Simulation summary

rhombohedral La₄Ge₃S₁₂ (R3c) by DFT-r2SCAN => ordinary refractive index 2.530, refractive index n_c (E ∥ c) 2.539
As2Se3 (C2/m) by r²SCAN+rVV10 => specific heat at constant volume at 298 K 0.309 J/g·K